First-principles data

Q: What does LAK on r²SCAN geometries give for an In atom (bonded to 5 O; 3.39 Å from the defect) at an O vacancy holding one H (charge +1; as H on metal; the missing O was bonded to 3 In and 1 Zn; nearest metals In at 2.1 Å, In at 2.2 Å, In at 2.6 Å, Zn at 3.3 Å and In at 3.4 Å) in a-InZnO (In:Zn = 5:1) (remark: such values missed their lab check, which had only other elements; a learned potential made the glass)?
A: The C_Q (e²qQ/h) of ¹¹⁵In is 262 MHz.